Computed values

Ba2ZnAs2 in Ibam, neutral Zn vacancy, zinc chemical potential at its upper limit | r2SCAN+rVV10 | formation energy 1.56 eV
PaMnSi in Pnma | r2SCAN | formation energy -0.47 eV per atom
Ni5SiP in P4/mmm | r2SCAN | bulk modulus 224 GPa
Er2Sn2O7 in Fd-3m | HSE06 (remark: without spin-orbit coupling) | least vertical distance from the electrons' band to the next, near its edge, in HSE06, up to 5 eV 1.88 eV
(111) double perovskite Cs2NaScCl6 surface in Fm-3m | band alignment (HSE06, as a correction to r2SCAN+rVV10) (remark: about 1.4 eV less on a face of like energy) | margin for making hydrogen at pH 7 by HSE06 2.86 eV
SrMg2Sb2 in P-3m1 | r2SCAN+rVV10 | bulk modulus 43 GPa
Ca3Al2O6 in R3 | HSE06 | magnetic moment 0.00 μB per atom
BaIn2Te2Se2 in Cccm | HSE06 | calculated least direct gap 2.44 eV | calculated band gap with spin-orbit coupling 2.16 eV
AlAsO3 in R-3 | r2SCAN | electronic permittivity 3.31
InSiSe3 in P-31m | QSGW with the vertex | band gap by QSGW with the vertex 1.93 eV | least direct gap by QSGW with the vertex 2.54 eV
(001) MnPt4Cu3 surface in I4/mmm | r2SCAN | surface energy 1.91 J/m²
Li2Cr3TiO8 in R-3m | r2SCAN+U | density 4.07 g/cm³ | energy above competing phases 16 meV/atom | states at Fermi level 0.31 per eV per atom
(110) spinel ZnGa2O4 surface | r2SCAN+U | surface energy 1.65 J/m²
FeGa2Al6 in P4/nbm | r2SCAN | root-mean-square Fermi velocity 4.38 10⁵ m/s | plasma frequency along a 3.86 eV | plasma frequency along b 3.86 eV | plasma frequency along c 2.31 eV
Mn4Fe3Al in P4/mmm | r2SCAN | magnetic moment 0.28 μB per atom
CaNiAs2 in Cmcm | r2SCAN | volume 18.7 Å³ per atom
BaMn(PO4)F2 in P21/c | r2SCAN+U | volume 13.2 Å³ per atom
AgCrP2Se6 in C2 | r2SCAN+rVV10 | volume 23.3 Å³ per atom
(311) Mg3MnNi2 surface in Fd-3m | r2SCAN | surface energy 1.41 J/m²
rock-salt CaO in Fm-3m, interstitial Zn | the study of a defect (r2SCAN, against HSE06's band edges, with one trapped carrier's self-interaction removed) | defect's formation energy in mid-gap, under the growth that favours it 4.04 eV | interstitial's formation energy in mid-gap, from its element 4.04 eV
Na2In2GeSe6 in Cc | r2SCAN+rVV10 | density 4.38 g/cm³ | energy above competing phases -5 meV/atom | cohesive energy 3.35 eV/atom; vs measured: density = 4.38 g/cm³ (monoclinic, calculated from X-ray cell)
(01-12) Fe3Al2 surface in R-3m | r2SCAN | work function 4.41 eV
CaGa(HAsO4)(AsO4)·2H2O in P21 | r2SCAN+rVV10 | magnetic moment 0.00 μB per atom
(102) PbCeN surface in P4/nmm | r2SCAN | surface energy 0.72 J/m²